Calculated properties

* face-centered cubic platinum (211): r2SCAN work function 5.6 eV; vs observed: Pt (Fm-3m): work function = 5.64 eV (polycrystal, photoelectric effect)
* silicon carbide (SiC) (space group P6$_3$mc): r2SCAN modulus of rigidity (G) 187 GPa, elastic modulus (E) 437 GPa; vs observed: SiC (hexagonal, P63mc): Young's modulus = 400 GPa (single crystal, whisker); SiC (phase not stated): shear modulus = 169 GPa (296 K, listed among synthetic fibers)